In2CrTeO8 (space group Cmmm) by PBEsol (remark: without LO-TO splitting) -> top zone-centre optical mode 743 cm-1
A15 V3Pd (space group Pm-3n), Ga substituting for Pd, 12.5% Ga by r2SCAN -> D(E) averaged from about 0.4 eV below to about 0.4 eV above EF 1.138 states/eV per atom